DFT results

the gas-phase ion-pair formation e⁻ + AgCl(CO) → AgCl⁻ + CO⁺ + e⁻ | PBE0-D3(BJ)//ωB97X-D3(BJ) (remark: not checked against measurements) | thermochemical threshold energy at 0 K: 13.61 eV
gas-phase ion-pair formation e⁻ + Fe(CO)3(OH2) → Fe(CO)2(OH2)⁻ (as loosely held pieces) + CO⁺ + e⁻ | r²SCAN-D4//ωB97X-D3(BJ) (remark: not checked against measurements; a ground state's spin is unsure) | thermochemical threshold energy at 0 K: 15.25 eV
N⁺ production in the gas phase through e⁻ + NO → N⁺ + O + 2e⁻ | B2GP-PLYP-D3(BJ)//ωB97X-D3(BJ) (remark: not checked against measurements) | thermochemical threshold energy at 0 K: 20.87 eV
gas-phase dissociative ionization e⁻ + TeH(iPr) → Te(iPr)⁺ + H + 2 e⁻ | r²SCAN-D4//ωB97X-D3(BJ) (remark: not checked against measurements) | thermochemical threshold energy at 0 K: 10.69 eV